1. MnIr2Al4, (0001) film, about 13 Å thick (on the ordered crystal's own axes): GGA-PBEsol magnetization M 0.45 μ_B/atom
2. LaAt3 (Cmcm), sheet, 2 layers: r2SCAN+D4 IP 5.66 eV